Simulation summary

alpha-germanium selenide, Cu at the Ge position (CuGe); DD-RSH-CAM; nearest-neighbor Cu-Se distance (charge state 0): 2.37 Å; displacement of Cu from the lattice site in charge state 0: 0.80 Å; nearest-neighbor Cu-Se distance (charge state -1): 2.37 Å; displacement of Cu from the lattice site in charge state -1: 0.91 Å